Computed values

[r2SCAN] As in place of Si at the interface of SiO2 on Si(110), abrupt model, 0.8×10¹⁴ per cm² (remark: a nearly equal site gives another shift; includes band bending; an idealized interface; this method failed its lab check): potential step from the dopant (rise of SiO2's bands against Si's) = -0.42 eV